Pb3Sn2S3Se2 (R3m) / OFR2 / atomic volume 26.1 Å³/atom
nickel metasilicate (NiSiO3) (R-3) / MACE-MPA-0 (machine-learned potential) (remark: without LO-TO splitting) / ω_max(Γ) 763 1/cm
GeLi2PbS4 (I-42m) / DFT (PBEsol) / lattice parameter along the a axis 6.498 angstrom / unit-cell parameter c 7.677 angstrom / mass density 4.323 g/cc / ⟨dNN⟩ 2.378 angstrom; vs experimental value: a = 6.522, c = 7.76 Å (tetragonal, 173 K), density 4.244 g/cm³ (tetragonal, 173 K, calculated from X-ray cell)
Cd4Zn3Te7 (R3m) / PET-OMat-S (machine-learned potential) (remark: without LO-TO splitting) / ω_max(Γ) 179 1/cm
ordered Mg0.5Cd0.5S (Cm) / r2SCAN meta-GGA / average distance d_avg from S to the 4 nearest atoms 2.498 angstrom
La2Ni2Rh (Immm) / DFT (PBEsol) / atomic volume 18.9 Å³/atom
BaGeSi2Zn4 (P4/mmm) / HSE06 hybrid DFT / atomic volume 19.7 Å³/atom
FeO6PbSrTa (F-43m) / LDA+SOC (remark: not the ground state) / electronic density of states near the Fermi level (within about 0.2 eV) 0.317 states/eV per atom / maximum atom-resolved spin moment 3.633 μ_B / largest single-atom μ_orb (magnitude) 0.047 μ_B
Zr3Cu3SiGe2 (P-62m) / optPBE-vdW / formation energy from the elements -0.53 eV/atom
AgF8La2 (C2/m) / DFT (PBEsol) / atomic volume 16.7 Å³/atom
HgSbP (Cm), +1.6% uniaxial strain along [010] / DFT-LDA / electronic density of states near the Fermi level (within about 0.2 eV) 0.159 states/eV per atom / Fermi-surface average of vF 5.489 10⁵ m/s
Ag2CuS4Si (I-4) / r2SCAN meta-GGA / atomic volume 20.1 Å³/atom